With RPBE on rescaled r2SCAN geometries, we obtain for a freestanding 3.99 nm (111) film of cobalt disilicide [Fm-3m, cubic] ([1-21] transport at 300 K, 39 atomic layers, two Si-terminated surfaces with an as-cut outer Si–Co interlayer distance of 0.77 Å) (remark: not checked against measurements) a Sharvin conductance per unit width of 38.0 G₀/nm, an area-specific ballistic conductance G_bal/A of 0.729 ×10¹⁵ S/m², a ballistic conductance per unit area relative to bulk of 0.914 and a fraction of bulk conductivity at the same constant scattering time of 0.762.
Calculations on a free-standing 0.42 nm thick (110) film of RuAl [Pm-3m] (2 atomic layers, 300 K, current along [001]) with PBEsol + non-self-consistent spin-orbit coupling on rescaled r2SCAN geometries (remark: not checked against measurements) yield a Sharvin conductance per unit width of 5.05 G₀/nm, an area-specific ballistic conductance G_bal/A of 0.930 ×10¹⁵ S/m², a ballistic conductance per unit area relative to bulk of 0.735 and a fraction of bulk conductivity at the same constant scattering time of 0.495.
With PBEsol on rescaled r2SCAN geometries, we obtain for a free-standing 0.25 nm thick (110) film of Cu [Fm-3m] (2 atomic layers, 300 K, current along [1-10]) (remark: not checked against measurements) a width-normalized ballistic conductance at ΔEF = -0.2 eV of 4.31 G₀/nm, a width-normalized ballistic conductance at ΔEF = -0.1 eV of 4.54 G₀/nm, a width-normalized ballistic conductance at ΔEF = +0.1 eV of 4.87 G₀/nm and a width-normalized ballistic conductance at ΔEF = +0.2 eV of 5.03 G₀/nm.
With DFT (PBEsol), we obtain for a freestanding 0.2 nm (110) film of cobalt monoaluminide [Pm-3m, cubic] (1 atom thick, at 300 K, current in the [1-10] direction) (remark: not checked against measurements) a Sharvin conductance per unit width of 4.53 G₀/nm, an area-specific ballistic conductance G_bal/A of 1.76 ×10¹⁵ S/m², a ballistic conductance per unit area relative to bulk of 4.03, a fraction of bulk conductivity at the same constant scattering time of 5.89 and a G↑/(G↑ + G↓) in the ballistic limit (↑ = majority spin) of 54 %.
Calculations on a freestanding 1.13 nm (110) film of moly disilicide [I4/mmm, tetragonal] (5 atomic layers thick, top surface covered by an ordered nitrogen overlayer at 5.6 atoms nm⁻², T = 300 K, current ∥ [1-1-1]) with r2SCAN meta-GGA (remark: not checked against measurements) yield a Sharvin conductance per unit width of 3.96 G₀/nm, an area-specific ballistic conductance G_bal/A of 0.271 ×10¹⁵ S/m², a ballistic conductance per unit area relative to bulk of 2.01, a fraction of bulk conductivity at the same constant scattering time of 0.994 and a ballistic conductance normalized to the clean-film value in the same crystallographic direction of 0.863.
Calculations on a freestanding 0.56 nm (001) film of nickel monosilicide [Pnma, orthorhombic] ([010] transport at 300 K, 8 atomic layers, two Si-terminated surfaces with an as-cut outer Si–Ni interlayer distance of 0.59 Å) with PBEsol on rescaled r2SCAN geometries (remark: not checked against measurements; a slightly lower magnetic state may exist) yield a Sharvin conductance per unit width of 6.65 G₀/nm, an area-specific ballistic conductance G_bal/A of 0.927 ×10¹⁵ S/m², a ballistic conductance per unit area relative to bulk of 1.61 and a fraction of bulk conductivity at the same constant scattering time of 1.37.
Calculations on a free-standing 1.01 nm thick (0001) film of TaN [P-6m2] (7 atomic layers, both faces Ta-terminated, 300 K, current along [1-100]) with PBEsol + non-self-consistent spin-orbit coupling on rescaled r2SCAN geometries (remark: not checked against measurements; functionals differ widely on its moments) yield a Sharvin conductance per unit width of 8.18 G₀/nm, an area-specific ballistic conductance G_bal/A of 0.630 ×10¹⁵ S/m², a ballistic conductance per unit area relative to bulk of 33.3 and a fraction of bulk conductivity at the same constant scattering time of 32.5.
With PBEsol on rescaled r2SCAN geometries, we obtain for a free-standing 0.56 nm thick (10-10) film of MoP [P-6m2] (4 atomic layers, unlike faces with the top one P-terminated, 300 K, current along [1-210]) (remark: not checked against measurements) a Sharvin conductance per unit width of 3.90 G₀/nm, an area-specific ballistic conductance G_bal/A of 0.544 ×10¹⁵ S/m², a ballistic conductance per unit area relative to bulk of 0.866 and a fraction of bulk conductivity at the same constant scattering time of 0.553.
Calculations on a freestanding 1.78 nm (111) film of iridium [Fm-3m, cubic] (8 atomic layers thick, top surface covered by an ordered fluorine overlayer at 7.8 atoms nm⁻², T = 300 K, current ∥ [10-1]) with PBEsol on rescaled r2SCAN geometries (remark: not checked against measurements) yield a Sharvin conductance per unit width of 32.3 G₀/nm, an area-specific ballistic conductance G_bal/A of 1.42 ×10¹⁵ S/m², a ballistic conductance per unit area relative to bulk of 0.692, a fraction of bulk conductivity at the same constant scattering time of 0.512 and a ballistic conductance normalized to the clean-film value in the same crystallographic direction of 0.815.
Calculations on a freestanding 1.48 nm (100) film of titanium(III) nitride [Fm-3m, cubic] (7-layer slab at 300 K, current in the [011] direction) with RPBE on rescaled r2SCAN geometries (remark: not checked against measurements) yield a Sharvin conductance per unit width of 23.5 G₀/nm, an area-specific ballistic conductance G_bal/A of 1.22 ×10¹⁵ S/m², a ballistic conductance per unit area relative to bulk of 0.989 and a fraction of bulk conductivity at the same constant scattering time of 0.910.
With PBEsol on rescaled r2SCAN geometries, we obtain for a freestanding 0.61 nm (110) film of nickel monoaluminide [Pm-3m, cubic] (3-layer slab at 300 K, current in the [001] direction) (remark: not checked against measurements) a Sharvin conductance per unit width of 9.40 G₀/nm, an area-specific ballistic conductance G_bal/A of 1.20 ×10¹⁵ S/m², a ballistic conductance per unit area relative to bulk of 1.21 and a fraction of bulk conductivity at the same constant scattering time of 0.961.
Calculations on a free-standing 0.16 nm thick (100) film of Mo [Im-3m] (1 atomic layer, 300 K, current along [001]) with r2SCAN meta-GGA (remark: not checked against measurements; the relaxation wasn't fully converged; magnetic here, unlike the bulk, perhaps spuriously) yield a Sharvin conductance per unit width of 3.76 G₀/nm, an area-specific ballistic conductance G_bal/A of 1.85 ×10¹⁵ S/m², a ballistic conductance per unit area relative to bulk of 1.50, a fraction of bulk conductivity at the same constant scattering time of 1.19 and a G↑/(G↑ + G↓) in the ballistic limit (↑ = majority spin) of 72 %.
With r2SCAN meta-GGA, we obtain for a freestanding 1.76 nm (111) film of elemental rhodium [Fm-3m, cubic] (8 atomic layers thick, top surface covered by an ordered hydrogen overlayer at 8 atoms nm⁻², T = 300 K, current ∥ [1-21]) (remark: not checked against measurements; magnetic here, unlike the bulk, perhaps spuriously; functionals differ widely on its moments) a width-normalized ballistic conductance at ΔEF = -0.2 eV of 39.2 G₀/nm, a width-normalized ballistic conductance at ΔEF = -0.1 eV of 38.3 G₀/nm, a width-normalized ballistic conductance at ΔEF = +0.1 eV of 38.1 G₀/nm and a width-normalized ballistic conductance at ΔEF = +0.2 eV of 36.8 G₀/nm.
With PBEsol + non-self-consistent spin-orbit coupling on rescaled r2SCAN geometries, we obtain for a freestanding 1.76 nm (11-20) film of elemental ruthenium [P63/mmc, hexagonal] (13-layer slab at 300 K, current in the [1-100] direction) (remark: not checked against measurements; functionals differ widely on its moments) a Sharvin conductance per unit width of 15.4 G₀/nm, an area-specific ballistic conductance G_bal/A of 0.683 ×10¹⁵ S/m², a ballistic conductance per unit area relative to bulk of 0.485 and a fraction of bulk conductivity at the same constant scattering time of 0.206.
Calculations on a freestanding 4.98 nm (111) film of metallic silver [Fm-3m, cubic] (21-layer slab at 300 K, current in the [10-1] direction) with PBEsol + non-self-consistent spin-orbit coupling on rescaled r2SCAN geometries (remark: not checked against measurements) yield a width-normalized ballistic conductance at ΔEF = -0.2 eV of 56.6 G₀/nm, a width-normalized ballistic conductance at ΔEF = -0.1 eV of 57.0 G₀/nm, a width-normalized ballistic conductance at ΔEF = +0.1 eV of 58.0 G₀/nm and a width-normalized ballistic conductance at ΔEF = +0.2 eV of 58.4 G₀/nm.
Calculations on a free-standing 2.38 nm thick (111) film of Au [Fm-3m] (10 atomic layers, 300 K, current along [1-21]) with RPBE on rescaled r2SCAN geometries (remark: not checked against measurements) yield a width-normalized ballistic conductance at ΔEF = -0.2 eV of 24.4 G₀/nm, a width-normalized ballistic conductance at ΔEF = -0.1 eV of 24.8 G₀/nm, a width-normalized ballistic conductance at ΔEF = +0.1 eV of 25.7 G₀/nm and a width-normalized ballistic conductance at ΔEF = +0.2 eV of 26.0 G₀/nm.
With PBEsol on rescaled r2SCAN geometries, we obtain for a free-standing 0.71 nm thick (110) film of Al [Fm-3m] (5 atomic layers, 300 K, current along [001]) (remark: not checked against measurements) a Sharvin conductance per unit width of 9.30 G₀/nm, an area-specific ballistic conductance G_bal/A of 1.01 ×10¹⁵ S/m², a ballistic conductance per unit area relative to bulk of 0.656 and a fraction of bulk conductivity at the same constant scattering time of 0.599.
With r2SCAN meta-GGA, we obtain for a freestanding 0.21 nm (001) film of titanium disilicide [Fddd, orthorhombic] (1-atomic-layer slab, current parallel to [100] at 300 K, shortest axis a, longest axis c) (remark: not checked against measurements; magnetic here, unlike the bulk, perhaps spuriously) a Sharvin conductance per unit width of 2.90 G₀/nm, an area-specific ballistic conductance G_bal/A of 1.06 ×10¹⁵ S/m², a ballistic conductance per unit area relative to bulk of 1.58, a fraction of bulk conductivity at the same constant scattering time of 1.94 and a G↑/(G↑ + G↓) in the ballistic limit (↑ = majority spin) of 31 %.
With RPBE on rescaled r2SCAN geometries, we obtain for a free-standing 2.41 nm thick (100) film of CoSi [P213] (44 atomic layers, both faces Co/Si-terminated and cut 0.87 Å above the next Co/Si layer, 300 K, current along the more conductive in-plane <100> axis) (remark: not checked against measurements; functionals differ widely on its moments) a Sharvin conductance per unit width of 5.46 G₀/nm, an area-specific ballistic conductance G_bal/A of 0.173 ×10¹⁵ S/m², a ballistic conductance per unit area relative to bulk of 2.29, a fraction of bulk conductivity at the same constant scattering time of 2.00 and a G↑/(G↑ + G↓) in the ballistic limit (↑ = majority spin) of 58 %.
Calculations on a free-standing 0.75 nm thick (101) film of CuAl2 [I4/mcm] (12 atomic layers, both faces Al-terminated and cut 0.34 Å above the next Cu layer, 300 K, current along [1-1-1]) with PBEsol on rescaled r2SCAN geometries (remark: not checked against measurements) yield a Sharvin conductance per unit width of 6.46 G₀/nm, an area-specific ballistic conductance G_bal/A of 0.667 ×10¹⁵ S/m², a ballistic conductance per unit area relative to bulk of 0.679 and a fraction of bulk conductivity at the same constant scattering time of 0.494.
With r2SCAN meta-GGA, we obtain for a freestanding 0.71 nm (111) film of scandium trialuminide [Pm-3m, cubic] (3 atomic layers thick, top surface covered by an ordered chlorine overlayer at 3.5 atoms nm⁻², T = 300 K, current ∥ [10-1]) (remark: not checked against measurements) a width-normalized ballistic conductance at ΔEF = -0.2 eV of 3.16 G₀/nm, a width-normalized ballistic conductance at ΔEF = -0.1 eV of 2.36 G₀/nm, a width-normalized ballistic conductance at ΔEF = +0.1 eV of 3.49 G₀/nm and a width-normalized ballistic conductance at ΔEF = +0.2 eV of 3.32 G₀/nm.
Calculations on a freestanding 0.22 nm (0001) film of osmium [P63/mmc, hexagonal] (1 atom thick, at 300 K, current in the [11-20] direction) with r2SCAN meta-GGA (remark: not checked against measurements; the relaxation wasn't fully converged; magnetic here, unlike the bulk, perhaps spuriously; functionals differ widely on its moments; a lower magnetic state may have been missed) yield a width-normalized ballistic conductance at ΔEF = -0.2 eV of 9.39 G₀/nm, a width-normalized ballistic conductance at ΔEF = -0.1 eV of 9.21 G₀/nm, a width-normalized ballistic conductance at ΔEF = +0.1 eV of 9.06 G₀/nm and a width-normalized ballistic conductance at ΔEF = +0.2 eV of 8.74 G₀/nm.